According to GGA-PBEsol, Na4H8InBO8Cl2 (P-4m2, #115) has a formation energy referenced to the P4/nmm phases of Na2H4BO4Cl and Na2H4InO4Cl of -0.083 meV/atom.